First-principles data

## Si2N2O in Cmc21, Ni migration by the interstitial mechanism, path: the lowest for long-range travel along one line, charge 0
r2SCAN results
remark: not checked against measurements
migration energy: 0.67 eV

## substitutional W–V_Ni pair diffusion along the Σ3 (111)[1-10] symmetric tilt grain boundary in CsCl-type NiAl
r2SCAN results
remark: not checked against measurements; a path might leave an antisite behind; a lower path may exist
migration barrier Em, [1-10] direction: 2.70 eV
migration barrier Em, [11-2] direction: 2.70 eV
lowest-direction migration energy relative to bulk: -0.02 eV
migration barrier in the easiest direction minus the bulk's, plus the segregation energy: -0.62 eV

## rhombohedral LaAlO3 in R-3c, rhombohedral, Ar diffusing interstitially, path: the lowest for long-range travel, charge 0
HSE06 results
remark: not checked against measurements
migration energy: 1.00 eV

## Hf1 N1 in Fm-3m, cubic, Bi diffusion via vacancies, replacing hafnium, with a hafnium-site vacancy as its partner
optB86b-vdW on r2SCAN geometries results
remark: not checked against measurements; activation energies built on it missed their lab check
activation energy for migration in three dimensions: 4.64 eV
highest transition-state energy among the impurity hops, referenced to the ground-state impurity–vacancy complex: 1.95 eV